## cubic ZnSe
DFT-HSE06 results
calculated band gap Eg: 2.10 eV
measured: band gap = 2.58 eV (298 K)

## Y3Si6N11 in P4bm, under an applied pressure of 1.5 GPa
DFT-PBE results
harmonic average of the effective mass of holes over crystal directions: 1.574 mₑ

## AgF2 in P42/mnm
PET-MAD-S 1.6 (machine-learned potential) results
remark: doubtful: it includes the strain energy of another functional's geometry
total-energy difference E − E_Pbca: 22.37 meV atom⁻¹

## GaLiK4F8 in C2/m
DFT (LDA) results
remark: doubtful: it includes the strain energy of another functional's geometry
formation energy from the elements: -3.00 eV per atom

## V2H in C222, (100) plane strained biaxially by -2.4%, remaining dimensions unchanged
DFT-r2SCAN results
electronic density of states near the Fermi level (within about 0.2 eV): 0.599 states/eV per atom
Fermi velocity averaged over the Fermi surface: 3.614 10⁵ m/s
strain energy: 18.38 meV atom⁻¹
average in-plane normal stress (+ tensile, − compressive): -13.23 GPa

## BiPrTe2Cl2 in P4mm
PBE+D3(BJ) results
formation energy from the elements: -1.27 eV per atom

## ZrRu2CaO6 in R32, under an applied pressure of 10 GPa
DFT (LDA) results
remark: doubtful
average volume per atom: 10.1 Å^3/atom

## In3Al3N2As4 in P3m1
DFT-PBEsol results
a-axis lattice constant: 3.856 angstrom
unit cell dimension c: 19.43 angstrom
D_calc: 4.999 g/cm³
average distance from each atom to its closest neighbor: 2.285 angstrom

## PbSi5C5Sn in P3m1
SevenNet-l3i5 (machine-learned potential) results
formation energy from the elements: 0.20 eV per atom

## YSc3Sb4 in R-3m
PET-OMAD-S (machine-learned potential) results
formation energy from the elements: -1.04 eV per atom

## CuAu-I ordered In0.5Ga0.5As, +3% [110] uniaxial strain
DFT-PBE results
remark: without LO-TO splitting
ω_max(Γ): 230 cm⁻¹

## Hf4ZrC5 in R-3m, -2% biaxial strain in the (0001) plane
DFT-PBE results
a-axis lattice constant: 3.229 angstrom
unit cell dimension c: 40.79 angstrom
D_calc: 11.70 g/cm³
average distance from each atom to its closest neighbor: 2.304 angstrom
shortest C nearest-neighbour distance: 2.301 angstrom
longest C–X distance (X = first-shell neighbor): 2.325 angstrom

## LaYAl2O6 in Imm2, -4.5% uniaxial strain along [001]
HSE06@PBE results
calculated minimum direct band gap: 6.211 eV

## V2GeO4F2 in Pnma
HSEsol results
maximum atom-resolved spin moment: 1.524 Bohr magnetons

## ReFe2O6 in P42/mnm
PBE+U results
maximum atom-resolved spin moment: 4.250 Bohr magnetons

## GeZnO2 in P4/nmm
rev-vdW-DF2 results
formation energy from the elements: -1.17 eV per atom